According to HSE06 hybrid DFT, the (010) surface of InBiS2 (space group C2/m) (3.7 Å film) (remark: doubtful: it includes the strain energy of another functional's geometry) has a surface energy of 0.22 J/m2.
At the r2SCAN meta-GGA level, the (100) orthorhombic Ti₂Ta₂Zn surface (space group Fmmm, No. 69) (5.2 Å film) shows a surface energy of 2.20 J/m2.
According to DFT (PBEsol), the (11-20) rhombohedral CaHgO₂ surface (space group R-3m, No. 166) (3.6 Å film) has an ionization energy of 5.62 eV.
According to HSE06 hybrid DFT, the neutral Ag_Au defect in tetragonal Mg₂Au₄AgZn (space group P4/mmm, No. 123) (32-atom cell) has a density of states within about 0.4 eV of the Fermi level of 0.238 states/eV per atom.
According to HSE12s, the (11-20) surface of SrCaAu2Sn2 (space group P-3m1) (9.6 Å film) has a density of states within about 0.2 eV of the Fermi level of 0.307 states/eV per atom.
At the LAK level, CsNiC2N2Br (space group I4/mmm) shows a net moment of 0.14 μB/atom.
At the MACE-MPA-0 (machine-learned potential) level, the Fe_Cr defect in monoclinic CrWN₂ (space group Cm, No. 8) (1 in 8) shows a substitution energy of 0.51 eV.
According to HSE06 hybrid DFT, the Sb_Te defect in tetragonal Na₅CuO₂Te (space group P4/mmm, No. 123) (1 in 4) has a substitution energy of 2.71 eV.
According to BLYP, the (100) tetragonal Ir₃Rh surface (space group I4/mmm, No. 139) (7.6 Å film) has a work function of 4.93 eV.
At the HSE06 hybrid DFT level, the (010) orthorhombic Ti₂Ru surface (space group Cmcm, No. 63) (19.8 Å film) shows a work function of 4.30 eV.
At the DFT (PBEsol) level, monoclinic LaYCu₂S₂Te₂ (space group Pc, No. 7) shows a hole mass (harmonic mean over directions) of 0.308 m_e, a shear modulus (Hill average) of 35.50 GPa, a Young's modulus (Hill average) of 91.23 GPa, a highest zone-centre vibration of the computed cell of 306.1 cm⁻¹, an energy of mixing from YCuSTe and LaCuSTe in the P21/c structure of 6.145 meV/atom and a Poisson's ratio (Hill average) of 0.285.
According to DFT (PBEsol), the (010) orthorhombic Y₃Ni₂Si₂ surface (space group Immm, No. 71) (6.1 Å film) has a surface energy of 1.62 J/m2.
According to HSE03, the Pb_Al defect in D0c Pt₃Al (1 in 8) has a density of states within about 0.4 eV of the Fermi level of 0.444 states/eV per atom.
According to PET-OMat-S (machine-learned potential), cubic ordered Mg₂Si₀.₇₅Ge₀.₂₅ (space group Pm-3m, No. 221) has a transverse speed of sound in a polycrystal of 4.462 km/s and an elastic Debye temperature of 527.1 K.
According to optB86b-vdW, the neutral Vac_O defect (next to 2 Ir and 1 Ru) in orthorhombic RuIrO₄ (space group Cmmm, No. 65) (24-atom cell) has a density of states within about 0.4 eV of the Fermi level of 0.559 states/eV per atom.
According to PBEsol+D3(BJ), the Sn_Cu defect in stannite Cu₂ZnSiTe₄ (space group I-42m, No. 121) (1 in 8) has a calculated gap between filled and empty levels of 0.000 eV.